First-principles data

Within DFT (r2SCAN), antimony on the germanium site in cubic ordered Si0.875Ge0.125 in P-43m, cubic (1 out of 4) is found to have a substitutional energy of 1.08 eV.

Within DFT-PBEsol, zirconium on the titanium site in tetragonal TiCoAgAl in P4mm, tetragonal (1-in-8 doping, with -3.6% equibiaxial strain parallel to (001)) is found to have a substitutional energy of 0.25 eV.

Within DFT-PBE, Pd substituting for Cu (6-fold site) in Ba2NaAgCu2O4 in P-1 (1 in 6) is found to have a substitutional energy of 0.98 eV.

Within DFT (r2SCAN), lithium on the magnesium site (4-fold site) in tetragonal Mg2AlN2I in I-4m2, tetragonal (1 out of 10) is found to have a substitutional energy of 2.24 eV.

Within DFT-PBE, zinc on the silicon site (site 2 of 2) in rhombohedral ordered Ba0.75Sr0.25Si2 in R32, rhombohedral (1 out of 16) (remark: doubtful: it includes the strain energy of another functional's geometry) is found to have a substitutional energy of 0.08 eV.

Gallium on the zinc site in orthorhombic MgZn2O3 in Imm2, orthorhombic (1 out of 10) was studied in DFT-PBE, where its substitutional energy equals -0.09 eV.

Within rev-vdW-DF2, tantalum on the tungsten site in hexagonal WSnSe4 in P-6m2, hexagonal (1 out of 4) is found to have a substitutional energy of -1.23 eV.

Zinc on the aluminum site in rhombohedral ordered Ga0.5Al0.5Sb in R3m, rhombohedral (1 out of 7) was studied in revPBE (remark: doubtful: it includes the strain energy of another functional's geometry), where its substitutional energy equals 0.47 eV.